Simulation summary

According to PBEsol, Ga5AlP4As2 (P3m1) (remark: without LO-TO splitting) has a highest optical phonon frequency at Γ of 454 1/cm.